Computed values

orthorhombic CoH₃Sc [Cmcm], neutral missing H atom (v_H) (4-fold site), simulation box of 40 atoms by HSE06 → density of states within about 0.4 eV of the Fermi energy 0.113 states/eV per atom
trigonal CNTi₆ [P3̄1c] by optPBE-vdW → density of states within about 0.4 eV of the Fermi energy 0.984 states/eV per atom
monoclinic AsS₅Sc₆ [C2/m] by LDA → density of states within about 0.4 eV of the Fermi energy 0.514 states/eV per atom
MnFeGe [P-62m], neutral Mn vacancy, 27-atom cell by HSE06 → density of states within about 0.4 eV of the Fermi energy 0.251 states/eV per atom, spin polarisation near the Fermi level -28.52 %, total spin magnetic moment of the cell 46.14 μB, largest atomic spin magnetic moment 3.639 μB
trigonal PtSe₃TeTi [P3m1], substitutional Rh on the Pt site (Rh_Pt), sublattice concentration 1/4 by HSE06+D3(BJ) → density of states within about 0.4 eV of the Fermi energy 0.299 states/eV per atom
trigonal EuMg₂Sb₂ [P3̄m1] by PBEsol+U → density of states within about 0.4 eV of the Fermi energy 0.027 states/eV per atom, spin polarisation near the Fermi level 60.13 %, largest atomic spin magnetic moment 6.750 μB
TaNbC2 [P31m], neutral Nb interstitial, 36-atom cell by LDA → density of states within about 0.4 eV of the Fermi energy 0.478 states/eV per atom
rhombohedral Cu₄GaP₁₀ [R3m], neutral missing Cu atom (v_Cu) (4-fold site), simulation box of 30 atoms by HSE06 → density of states within about 0.4 eV of the Fermi energy 0.374 states/eV per atom
monoclinic As₂In₅Sb₃ [C2/m], neutral missing In atom (v_In) (next to 3 As and 3 Sb), simulation box of 30 atoms by r2SCAN → density of states within about 0.4 eV of the Fermi energy 0.408 states/eV per atom
SrLaRu2Ge2 [P4mm], Hf substituting for La, 1 in 4 by BEEF-vdW → density of states within about 0.4 eV of the Fermi energy 0.674 states/eV per atom
LaRuSn [C2/m], neutral Ru interstitial, 36-atom cell by r²SCAN+SOC → density of states within about 0.4 eV of the Fermi energy 0.542 states/eV per atom
cubic B₆Y [Pm3̄m] by WC → density of states within about 0.4 eV of the Fermi energy 0.123 states/eV per atom
PtNi3Si4 [P21/m] by HSE06 → density of states within about 0.4 eV of the Fermi energy 0.204 states/eV per atom
orthorhombic Al₃Fe₂Ni₃ [Amm2] by MS-PBEl → density of states within about 0.4 eV of the Fermi energy 0.555 states/eV per atom, spin polarisation near the Fermi level -21.78 %, largest atomic spin magnetic moment 2.637 μB
Heusler AlNbRu₂, substitutional vanadium on the Ru site, sublattice concentration 1/16 by r2SCAN → density of states within about 0.4 eV of the Fermi energy 0.102 states/eV per atom, spin polarisation near the Fermi level -20.44 %, total spin magnetic moment of the cell 2.993 μB, largest atomic spin magnetic moment 2.130 μB
tetragonal Cu₂NbZn₃ [P4/mmm], substitutional Li on the Zn site (Li_Zn) (14-fold site), sublattice concentration 1/12 by r²SCAN+SOC → density of states within about 0.4 eV of the Fermi energy 0.341 states/eV per atom
hexagonal Ga₃Mg₃Ru₂ [P6̄2m] by r2SCAN → density of states within about 0.4 eV of the Fermi energy 0.456 states/eV per atom
cubic Cl₆NbRb₂ [Fm3̄m], substitutional Sb on the Nb site (Sb_Nb), sublattice concentration 1/4 by vdW-DF3-opt1 (remark: doubtful: the average over energy may be far from the value at the Fermi level itself, and can even change the other way) → density of states within about 0.4 eV of the Fermi energy 0.597 states/eV per atom
tetragonal Ga₆PtSr [P4/mmm], neutral H in an interstitial position (Hᵢ), simulation box of 32 atoms by r2SCAN → density of states within about 0.4 eV of the Fermi energy 0.264 states/eV per atom
monoclinic C₆GeSi₅ [Cm] by r²SCAN+D3(BJ) → density of states within about 0.4 eV of the Fermi energy 0.072 states/eV per atom
orthorhombic Ge₃Ti₅ [Fmmm], neutral missing Ge atom (v_Ge) (9-fold site), simulation box of 32 atoms by r2SCAN → density of states within about 0.4 eV of the Fermi energy 1.047 states/eV per atom
monoclinic CCrN₄Ti₄ [C2/m], neutral missing N atom (v_N) (next to 1 Cr and 5 Ti), simulation box of 30 atoms by r2SCAN (remark: not the ground state) → density of states within about 0.4 eV of the Fermi energy 0.380 states/eV per atom, spin polarisation near the Fermi level 2.55 %, total spin magnetic moment of the cell 5.806 μB, largest atomic spin magnetic moment 2.483 μB
tetragonal Ca₃Cu [P4/mmm] by r2SCAN → density of states within about 0.4 eV of the Fermi energy 0.875 states/eV per atom
Sc2AuAl3 [R-3m], Pd substituting for Au, 1 in 8 by HSE06 → density of states within about 0.4 eV of the Fermi energy 0.547 states/eV per atom